We ran hybrid DFT (HSE06) on one Cl atom replacing one O atom in a-InGaZnO4 (oxygen position formerly bound to one gallium (1.83 Å) and two zinc atoms (1.93, 1.96 Å)) (remark: a learned potential made the glass; not checked against measurements; one site in one model; includes a lasting rearrangement of the glass) and found that its reaction energy Er for occupying the vacant O site from ½Cl2 (charge state going from 0 to +1, electron chemical potential at the CBM, negative if downhill) is -3.20 eV and its reaction energy Er for occupying the vacant O site from ½Cl2 (charge state going from +2 to +1, electron chemical potential at the CBM, negative if downhill) is -2.58 eV.